Simulation summary

With r²SCAN, we obtain for hexagonal SrNi₆Ga₄ [No. 187] a bare intraband plasma frequency ħω_p of 3.48 eV, a minimum unscreened ħω_p over polarizations of 3.22 eV, a position of the lowest plasmon resonance of 14.19 eV, a −ε_1/ε_2 at 633 nm of 0.32, a solar absorptance at zero transmittance of 40 % and a visible transmittance T_vis at a film thickness of 10 nm of 28 %.
Calculations on orthorhombic Ti₇As₂S₂ [No. 44] with r²SCAN yield a bare intraband plasma frequency ħω_p of 2.32 eV, a minimum unscreened ħω_p over polarizations of 1.70 eV, a position of the lowest plasmon resonance of 20.13 eV, a solar absorptance at zero transmittance of 42 %, a visible transmittance T_vis at a film thickness of 10 nm of 22 % and a spectral width of the hyperbolic regime of 0.00 eV.
Calculations on La3Cu2Zn2As4 [P-3m1] with r²SCAN yield a bare intraband plasma frequency ħω_p of 2.96 eV, a minimum unscreened ħω_p over polarizations of 1.94 eV, a position of the lowest plasmon resonance of 14.09 eV, a solar absorptance at zero transmittance of 59 %, a visible transmittance T_vis at a film thickness of 10 nm of 34 % and a spectral width of the hyperbolic regime of 0.07 eV.
With r²SCAN, we obtain for orthorhombic Ta₄Ir₅Al [No. 47] a bare intraband plasma frequency ħω_p of 5.95 eV, a minimum unscreened ħω_p over polarizations of 3.28 eV, a position of the lowest plasmon resonance of 15.69 eV, a solar absorptance at zero transmittance of 40 %, a visible transmittance T_vis at a film thickness of 10 nm of 20 % and a spectral width of the hyperbolic regime of 0.00 eV.
With r²SCAN, we obtain for rhombohedral Ni₂PtGe₄ [No. 166] a bare intraband plasma frequency ħω_p of 6.30 eV, a minimum unscreened ħω_p over polarizations of 4.81 eV, a position of the lowest plasmon resonance of 17.92 eV, a −ε_1/ε_2 at 633 nm of 0.07, a solar absorptance at zero transmittance of 38 % and a visible transmittance T_vis at a film thickness of 10 nm of 25 %.
Calculations on cubic ScIn₇ [No. 225] with r²SCAN yield a bare intraband plasma frequency ħω_p of 6.58 eV, a position of the lowest plasmon resonance of 11.50 eV, a −ε_1/ε_2 at 633 nm of 1.2, a solar absorptance at zero transmittance of 18 %, a visible transmittance T_vis at a film thickness of 10 nm of 14 % and a mean interband ε″ (800–2500 nm) of 79.
Calculations on monoclinic La₂YC₆ [No. 12] with r²SCAN yield a bare intraband plasma frequency ħω_p of 5.68 eV, a minimum unscreened ħω_p over polarizations of 5.15 eV, a position of the lowest plasmon resonance of 2.87 eV, a width of the transparency window above the plasmon of 0.02 eV, a −ε_1/ε_2 at 633 nm of 4.8 and a solar absorptance at zero transmittance of 25 %.
Calculations on rhombohedral CaY₂Cu₉ [No. 166] with r²SCAN yield a bare intraband plasma frequency ħω_p of 4.06 eV, a position of the lowest plasmon resonance of 12.05 eV, a −ε_1/ε_2 at 633 nm of 0.83, a solar absorptance at zero transmittance of 30 %, a visible transmittance T_vis at a film thickness of 10 nm of 33 % and a spectral width of the hyperbolic regime of 0.00 eV.
With r²SCAN, we obtain for AgZn4Al5 [C2/m] a bare intraband plasma frequency ħω_p of 10.04 eV, a minimum unscreened ħω_p over polarizations of 9.46 eV, a position of the lowest plasmon resonance of 14.58 eV, a −ε_1/ε_2 at 633 nm of 1.2, a solar absorptance at zero transmittance of 13 % and a visible transmittance T_vis at a film thickness of 10 nm of 14 %.
With r²SCAN, we obtain for tetragonal VCr₂Ge [No. 131] a bare intraband plasma frequency ħω_p of 3.24 eV, a position of the lowest plasmon resonance of 20.84 eV, a solar absorptance at zero transmittance of 40 %, a visible transmittance T_vis at a film thickness of 10 nm of 16 % and a mean interband ε″ (800–2500 nm) of 42.
Calculations on tetragonal NdNi₂Bi₂ [No. 129] with r²SCAN yield a bare intraband plasma frequency ħω_p of 3.75 eV, a minimum unscreened ħω_p over polarizations of 3.15 eV, a position of the lowest plasmon resonance of 13.87 eV, a −ε_1/ε_2 at 633 nm of 0.06, a solar absorptance at zero transmittance of 44 % and a visible transmittance T_vis at a film thickness of 10 nm of 28 %.
Calculations on cubic MgWPt₆ [No. 225] with r²SCAN yield a bare intraband plasma frequency ħω_p of 4.07 eV, a solar absorptance at zero transmittance of 35 %, a visible transmittance T_vis at a film thickness of 10 nm of 11 % and a mean interband ε″ (800–2500 nm) of 50.
Calculations on Ag3Zn7Al2 [P2/m] with r²SCAN yield a bare intraband plasma frequency ħω_p of 6.22 eV, a minimum unscreened ħω_p over polarizations of 5.81 eV, a position of the lowest plasmon resonance of 11.81 eV, a −ε_1/ε_2 at 633 nm of 0.98, a solar absorptance at zero transmittance of 21 % and a visible transmittance T_vis at a film thickness of 10 nm of 13 %.
Calculations on SrCa4Ir [Immm] with r²SCAN yield a bare intraband plasma frequency ħω_p of 3.00 eV, a minimum unscreened ħω_p over polarizations of 2.47 eV, a position of the lowest plasmon resonance of 8.49 eV, a −ε_1/ε_2 at 633 nm of 0.82, a solar absorptance at zero transmittance of 38 % and a visible transmittance T_vis at a film thickness of 10 nm of 56 %.
Calculations on tetragonal Sc₃ZrO [No. 123] with r²SCAN yield a bare intraband plasma frequency ħω_p of 2.37 eV, a minimum unscreened ħω_p over polarizations of 2.25 eV, a position of the lowest plasmon resonance of 7.73 eV, a −ε_1/ε_2 at 633 nm of 0.14, a solar absorptance at zero transmittance of 48 % and a visible transmittance T_vis at a film thickness of 10 nm of 35 %.
With r²SCAN, we obtain for tetragonal Au₆AlGe [No. 139] a bare intraband plasma frequency ħω_p of 6.45 eV, a minimum unscreened ħω_p over polarizations of 5.89 eV, a −ε_1/ε_2 at 633 nm of 0.59, a solar absorptance at zero transmittance of 30 %, a visible transmittance T_vis at a film thickness of 10 nm of 22 % and a spectral width of the hyperbolic regime of 0.00 eV.
Calculations on orthorhombic Sr₂Mg₃Zn₄ [No. 64] with r²SCAN yield a bare intraband plasma frequency ħω_p of 3.69 eV, a minimum unscreened ħω_p over polarizations of 3.39 eV, a position of the lowest plasmon resonance of 10.80 eV, a −ε_1/ε_2 at 633 nm of 1.2, a solar absorptance at zero transmittance of 26 % and a visible transmittance T_vis at a film thickness of 10 nm of 31 %.
Calculations on orthorhombic YRhPt [No. 74] with r²SCAN yield a bare intraband plasma frequency ħω_p of 4.20 eV, a minimum unscreened ħω_p over polarizations of 3.98 eV, a −ε_1/ε_2 at 633 nm of 0.08, a solar absorptance at zero transmittance of 37 %, a visible transmittance T_vis at a film thickness of 10 nm of 16 % and a spectral width of the hyperbolic regime of 0.00 eV.
With r²SCAN, we obtain for monoclinic BaMg₃In₂ [No. 12] a bare intraband plasma frequency ħω_p of 3.47 eV, a minimum unscreened ħω_p over polarizations of 2.79 eV, a position of the lowest plasmon resonance of 10.22 eV, a −ε_1/ε_2 at 633 nm of 0.21, a solar absorptance at zero transmittance of 39 % and a visible transmittance T_vis at a film thickness of 10 nm of 22 %.
Calculations on Mg2Ni3Sb [R-3m] with r²SCAN yield a bare intraband plasma frequency ħω_p of 4.67 eV, a minimum unscreened ħω_p over polarizations of 3.36 eV, a position of the lowest plasmon resonance of 16.24 eV, a −ε_1/ε_2 at 633 nm of 0.48, a solar absorptance at zero transmittance of 39 % and a visible transmittance T_vis at a film thickness of 10 nm of 34 %.
Calculations on Mg2Rh4Zn3 [C2/m] with r²SCAN yield a bare intraband plasma frequency ħω_p of 4.11 eV, a minimum unscreened ħω_p over polarizations of 3.56 eV, a position of the lowest plasmon resonance of 14.88 eV, a −ε_1/ε_2 at 633 nm of 0.50, a solar absorptance at zero transmittance of 37 % and a visible transmittance T_vis at a film thickness of 10 nm of 28 %.
Calculations on rhombohedral Li₂BaIn₂Sn₂ [No. 166] with r²SCAN yield a bare intraband plasma frequency ħω_p of 1.61 eV, a minimum unscreened ħω_p over polarizations of 1.22 eV, a position of the lowest plasmon resonance of 11.18 eV, a solar absorptance at zero transmittance of 48 %, a visible transmittance T_vis at a film thickness of 10 nm of 19 % and a spectral width of the hyperbolic regime of 0.00 eV.
Calculations on CuAu5Ga4 [C2/m] with r²SCAN yield a bare intraband plasma frequency ħω_p of 6.00 eV, a minimum unscreened ħω_p over polarizations of 5.60 eV, a position of the lowest plasmon resonance of 11.59 eV, a −ε_1/ε_2 at 633 nm of 0.92, a solar absorptance at zero transmittance of 24 % and a visible transmittance T_vis at a film thickness of 10 nm of 21 %.
With r²SCAN, we obtain for BaGe6 [Cmcm] a bare intraband plasma frequency ħω_p of 4.44 eV, a minimum unscreened ħω_p over polarizations of 1.73 eV, a position of the lowest plasmon resonance of 12.96 eV, a solar absorptance at zero transmittance of 46 %, a visible transmittance T_vis at a film thickness of 10 nm of 17 % and a spectral width of the hyperbolic regime of 0.55 eV.